CoAl (Pm-3m), in compression along [111], other stresses relaxed by DFT-r2SCAN -> length of the most stretched Co–Al bond at 0% compressive strain 2.442 Å, length of the most stretched Co–Al bond at 0.8% compressive strain 2.443 Å, length of the most stretched Co–Al bond at 2% compressive strain 2.444 Å, length of the most stretched Co–Al bond at 4% compressive strain 2.446 Å, length of the most stretched Co–Al bond at 6% compressive strain 2.449 Å, length of the most stretched Co–Al bond at 8% compressive strain 2.453 Å